{"compound": "pair of neutral Pd and Os atoms in vacuum", "system": "lowest electronic state found, positive when Os carries the partial positive charge", "method": "scalar-relativistic r²SCAN", "permanent dipole moment (PDM) at R = 0.9 Å [D]": 1.04, "permanent dipole moment (PDM) at R = 1 Å [D]": 0.88, "permanent dipole moment (PDM) at R = 1.1 Å [D]": 0.21, "permanent dipole moment (PDM) at R = 1.2 Å [D]": 0.27, "permanent dipole moment (PDM) at R = 1.3 Å [D]": 0.68, "permanent dipole moment (PDM) at R = 1.4 Å [D]": 0.61}
{"compound": "gas-phase EI fragmentation pathway AlBr2I + e⁻ → AlBrI + Br⁺ + 2e⁻", "method": "CCSD(T)//ωB97X-D3(BJ)", "remark": "not checked against measurements", "thermochemical threshold Eth(0 K) [eV]": 15.83}
{"compound": "ligand-exchange equilibrium [Si(OH)4] + HF ⇌ [SiF(OH)3] + H2O in water", "method": "DLPNO-CCSD(T)/CBS//B3LYP-D4 plus ωB97M-V/SMD solvation with no outer waters", "remark": "not checked against measurements, and ωB97M-V/SMD's mean absolute error on binding constants is 8.1 log units", "log K at 25 °C": 6.7}
{"compound": "RuAl", "space_group": "Pm-3m", "system": "P_{i} defect, energetically preferred site, P with 2 Al and 4 Ru neighbors", "method": "DFT-r2SCAN", "closest P-Al contact [Å]": 2.15, "closest P-Ru contact [Å]": 2.16, "distance from P to the nearest ideal Al lattice site [Å]": 1.49}
{"compound": "copper interstitial in amorphous Hf2Si2O5N2", "system": "q = +2, midgap Fermi level, mean over the most stable site in each supercell", "method": "HSE06 on r²SCAN geometries", "remark": "not checked against measurements; a learned potential made the glass", "solution energy relative to an isolated Cu atom [eV]": -1.31}
{"compound": "hydrogen-covered Si(001) with a (2×1) reconstruction", "system": "reaction SnCl2(g) + H* → SnHCl2* (insertion in a surface bond) at a surface Si atom, 2.36 nm² supercell", "method": "transition-state theory on r²SCAN+rVV10", "remark": "not checked against measurements", "log10 of the reaction rate per free site (s⁻¹) from the gas phase at 1 Torr and 400 °C": -5.3, "log10 of the reaction rate per free site (s⁻¹) from the gas phase at 1 Torr and 600 °C": -3.7, "log10 of the reaction rate per free site (s⁻¹) from the gas phase at 1 Torr and 800 °C": -2.6, "log10 of the reaction rate per free site (s⁻¹) from the gas phase at 1 Torr and 1000 °C": -1.8, "base-10 logarithm of the forward reaction rate constant (s⁻¹) from the adsorbed complex at 400 °C": 1.9, "base-10 logarithm of the forward reaction rate constant (s⁻¹) from the adsorbed complex at 600 °C": 4.5}
{"compound": "reaction Ir(EtCp)(chd)* → Ir(cyclo[C(CHCH3)CHCHCHCH])(chd)* + H* on Ir(111)", "system": "chd: 1,3-cyclohexadiene", "method": "optB88-vdW//rev-vdW-DF2", "remark": "the same calculation in rev-vdW-DF2 missed its lab check", "barrier height from the adsorbed reactant to the transition state [eV]": 0.73, "transition-state energy referenced to the vapour-phase reactant [eV]": -0.66}
{"compound": "pair of neutral Ne and Tc atoms in vacuum", "system": "lowest electronic state found, relative to the separated-atom limit", "method": "scalar-relativistic CCSD(T)", "remark": "not checked against measurements", "interatomic potential at 1.3 Å [eV]": 20.03, "interatomic potential at 1.4 Å [eV]": 13.24, "interatomic potential at 1.5 Å [eV]": 8.974, "interatomic potential at 1.6 Å [eV]": 6.344, "interatomic potential at 1.8 Å [eV]": 2.912, "interatomic potential at 2 Å [eV]": 1.468}
{"compound": "amorphous SiO2 with 4.1 OH per nm²", "system": "etch step (*O)2SiF(OH) + H2O(g) → (*O)SiF(OH)2 + *OH (H2O breaking the Si-O back bond), at a site where one Si atom starts bonded to F at 1.59, O at 1.59, O at 1.61, O at 1.63 Å, 1.45 nm² cell", "method": "transition-state theory on rev-vdW-DF2//r²SCAN+rVV10", "remark": "r2SCAN+rVV10 missed its lab check on barriers; one patch of a glass that a learned potential made; one site of one small amorphous model; the reference surface relaxed to a lower form; the surface is metastable, as it has a lower form", "log10 of the reaction rate per free site (s⁻¹) from the gas at 1 Torr and 250 °C": -4.8, "log10 of the reaction rate per free site (s⁻¹) from the gas at 1 Torr and 600 °C": -2.1, "log10 of the surface reaction rate constant in s⁻¹ at 25 °C, from the adsorbed state": -10.6, "log10 of the surface reaction rate constant in s⁻¹ at 250 °C, from the adsorbed state": -1.0, "log10 of the surface reaction rate constant in s⁻¹ at 600 °C, from the adsorbed state": 4.2}
{"compound": "gas-phase reaction OsO2 → OsO + O", "method": "PBE0-D3(BJ)", "remark": "not checked against measurements; spin-orbit coupling is treated only roughly; a ground state's spin is unsure", "enthalpy of bond dissociation at 298 K [kJ mol⁻¹]": 601.4, "ΔS_rxn at 298 K and 1 bar [J/(mol K)]": 120}
{"compound": "clean W(110) surface", "system": "reaction HfI4 → HfI3* + I* at a full inhibitor layer of ethanol (bound by EtOH → C2H5O* + ½ H2; 6.7 per nm²), less one molecule per cell,, 1.48 nm² supercell", "method": "r²SCAN+rVV10", "remark": "not checked against measurements; the inhibitors move aside, over an unknown barrier; the reference layer relaxed to a lower form", "reaction energy from the separated reactants to the adsorbed products [eV]": -0.77}
{"compound": "splitting of chemisorbed SiBr3Cl into adsorbed SiBr3 and a chlorine adatom on Si-terminated TaSi2(10-12)", "method": "harmonic transition-state theory on RPBE//rev-vdW-DF2", "remark": "only an estimate, as no saddle converged; the reactant is unbound in this method, so this means little", "log10 k_fwd (s⁻¹) at 200 °C": 2.0, "log10 k_fwd (s⁻¹) at 300 °C": 3.8, "log10 k_fwd (s⁻¹) at 400 °C": 5.1}
{"compound": "phosphosilicate glass (PSG) with P:Si = 1:8 (Si32P4O74 model)", "system": "reaction P=O + HF → P(F)-OH of one molecule with one P=O bond, at one 1.45 Å bond picked for a low product, with the attacked P bonded to 4 O, and the double bond's O to 1 P, in the product", "method": "r²SCAN+rVV10", "remark": "the glass is a bond-switching model", "distance from the attacked P to the double bond's O [Å]": 1.59, "P–F distance (attacked atom to the molecule's F) [Å]": 1.66, "internuclear distance r from the transferred H to the F of the attacking molecule [Å]": 2.09, "distance from the double bond's O to the transferred H [Å]": 0.97}
{"compound": "interstitial H in amorphous Ga2O3", "system": "180-atom sample no. 1", "method": "DFT-r2SCAN", "remark": "a learned potential made the glass; not checked against measurements; the RPA puts such levels lower in energy", "E_CBM − ε(+1/-1) for the lowest-energy site at each q (hydride only at q = -1) [eV]": -0.44, "E_CBM − ε(+1/-1), each charge state in its own ground-state site [eV]": -0.34}
{"compound": "InGaZnO4 with an amorphous structure", "system": "O atom (bonded to 2 Ga and 1 Zn; 3.82 Å from the defect) at interstitial H (charge -1; as H on metal; nearest metals Ga at 1.8 Å, In at 2.0 Å, Ga at 2.9 Å, In at 2.9 Å and In at 3.0 Å)", "method": "HSE06 on r²SCAN geometries", "remark": "such values missed their lab check; a learned potential made the glass; usually not the lowest form at this charge", "NQCC C_Q for ¹⁷O [MHz]": 4.74}
{"compound": "TiAl3", "space_group": "I4/mmm", "system": "F at a vacancy trap on the Al sublattice, most favorable of the nonequivalent Al sites, F surrounded by 2 Ti and 2 Al atoms", "method": "DFT-r2SCAN", "remark": "not checked against measurements", "ZPE-uncorrected E_bind(F_i–vacancy) with attraction taken as positive [eV]": 1.79, "Eb of interstitial F to the vacancy (with ZPE, Eb > 0 for attraction) [eV]": 1.81}